bare Ir(111) surface, surface Ir atom (bonded to 9 Ir, and to C of the adsorbate; 0.1 Å above the adsorbate-free surface's top heavy atom) beside the adsorbed product of the step OMe* → H2C=O* + H* (earlier: OMe is adsorbed alone), coverage 0.98 × 10¹⁴ cm⁻² by RPBE ΔSCF on r2SCAN+rVV10 geometries (remark: the product may have lower forms) => BE(Ir 4f7/2) relative to the Fermi edge with single-line experimental calibration 60.46 eV, iridium 4f7/2 core-electron binding energy shift (ΔCEBE) from the same level in the substrate -0.35 eV